Simulation summary

At the HSE06 ΔSCF on r2SCAN geometries level, a Zn atom (neighbours O at 1.93, 2.01 and 2.08 Å; H at 1.58 Å; nearest metal Zn at 3.07 Å; 1.58 Å from the defect) at two interstitial H from a split H2 (charge 0; as one H on metal and a hydroxyl; the metals nearest to either H are Zn at 1.6 Å, Ga at 2.5 Å, Zn at 2.5 Å, Ga at 3.2 Å and In at 3.7 Å) in amorphous InGaZnO4 of low density (4.75 g/cm³) (remark: not checked against measurements; a learned potential made the glass) shows a Zn 2p BE shift vs. mean Zn BE of the defect-free film of -0.54 eV.

At the LAK ΔSCF on r2SCAN geometries level, a Zn atom (neighbours O at 1.90, 1.96, 2.03 and 2.06 Å; nearest metal Ga at 2.75 Å; 2.36 Å from the defect) at interstitial H (charge +1; as a hydroxyl; nearest metals Zn at 2.4 Å, Zn at 2.4 Å, Zn at 2.6 Å, Ga at 2.8 Å and Zn at 2.8 Å) in amorphous In-Ga-Zn oxide (In:Ga:Zn = 1:3:6) (remark: not checked against measurements; a learned potential made the glass; includes a lasting rearrangement of the glass; without the cell's charged background, about 0.2 eV higher per unit of positive charge) shows a Zn 2p BE shift vs. mean Zn BE of the defect-free film of 0.29 eV.